First-principles data

Na2HoYS4 in P2/m was studied in r2SCAN, where its DOS effective mass m_d* of the conduction band equals 1.2 mₑ, its effective DOS N_c (T = 300 K) equals 3.3e+19 cm^-3, its CB1–CB2 separation equals 0.01 eV, its effective mass of holes equals 1.0 mₑ, its hole density-of-states effective mass equals 2.1 mₑ and its N_V (300 K) equals 7.4e+19 cm^-3.
Within r²SCAN+rVV10, KPb2Cl5 in P21/c is found to have an effective electron mass in the b direction of 1.2 mₑ, an electron effective mass at 19° from the a axis of 1.6 mₑ and an electron effective mass m_e* at 19° from the (001) normal of 2.2 mₑ.
In12Ga7Sn in R-3 was studied in r2SCAN, where its Ga 4p orbital occupancy per atom equals 1.9, its centroid of the occupied Ga 4p PDOS (E_F = 0) equals -3.50 eV, its Sn 5s orbital occupancy per atom equals 1.4, its centroid of the occupied Sn 5s PDOS (E_F = 0) equals -6.70 eV, its Sn 5p orbital occupancy per atom equals 2.3 and its centroid of the occupied Sn 5p PDOS (E_F = 0) equals -3.43 eV.
Within r2SCAN, Ce2Ru2Al in Cmce is found to have a Ce 5d partial density of states at the Fermi level per eV per Ce atom of 0.64, a Ce 4f partial density of states at the Fermi level per eV per Ce atom of 1.50, a Ru 4d partial density of states at the Fermi level per eV per Ru atom of 0.30 and an Al 3p partial density of states at the Fermi level per eV per Al atom of 0.51.
Ba3PbFe2O9 in P-3m1 was studied in r²SCAN+U, where its total magnetic moment per atom equals 0.53 μ_B/atom.
Mg2IrZn in Cmcm was studied in r2SCAN, where its shear elastic modulus equals 48.4 GPa, its Young's modulus equals 124 GPa, its Poisson's ratio equals 0.28, its density equals 7.69 g/cc, its bulk modulus B equals 92.6 GPa and its universal anisotropy index A^U equals 0.42.
Within HSE06, LiCdCl3 in P21/m is found to have a calculated min. direct gap of 5.21 eV and a calculated band-gap energy (incl. SOC) of 5.20 eV.
Eu3Ag2 in P4/mbm was studied in r2SCAN, where its CIELAB lightness equals 80, its color coordinate a* equals 0.00, its colour coordinate b* equals 4 and its chroma (C*_ab) equals 4.